{"compound": "LaSc3As2P2", "space_group": "Cmmm", "system": "1 + 1 superlattice", "method": "DFT-PBEsol", "density of states within about 0.4 eV of the Fermi energy [states/eV per atom]": 0.168}
{"compound": "PdNiSi", "space_group": "P4/nmm", "method": "WC", "density of states within about 0.4 eV of the Fermi energy [states/eV per atom]": 0.179}
{"compound": "cobalt monosilicide (CoSi)", "space_group": "Pmmn", "method": "MVS", "density of states within about 0.4 eV of the Fermi energy [states/eV per atom]": 0.509, "DOS spin polarization near E_F [%]": -38.11, "maximum spin magnetic moment on a single atom [Bohr magnetons]": 0.705}
{"compound": "Hf4Os2Al3In3", "space_group": "P-6m2", "system": "1 + 1 superlattice", "method": "DFT-HSE06", "density of states within about 0.4 eV of the Fermi energy [states/eV per atom]": 0.477}
{"compound": "Ir2SnGe", "space_group": "Pmma", "system": "1 + 1 superlattice", "method": "optB88-vdW", "density of states within about 0.4 eV of the Fermi energy [states/eV per atom]": 0.390}
{"compound": "Co2PdNi3", "space_group": "P3m1", "method": "OFR2", "density of states within about 0.4 eV of the Fermi energy [states/eV per atom]": 1.186, "DOS spin polarization near E_F [%]": -68.46, "maximum spin magnetic moment on a single atom [Bohr magnetons]": 1.828}
{"compound": "TiRh3", "space_group": "Pm-3m", "method": "DFT (LDA)", "density of states within about 0.4 eV of the Fermi energy [states/eV per atom]": 0.923}
{"compound": "TaNbCo4", "space_group": "F-43m", "system": "1 + 1 superlattice", "method": "DFT-PBEsol", "density of states within about 0.4 eV of the Fermi energy [states/eV per atom]": 1.463}